Si: the Si(001) surface with 1 Ge and 2 Si added, structure 079a50; r2SCAN meta-GGA; total energy change from the initial state -1.32 eV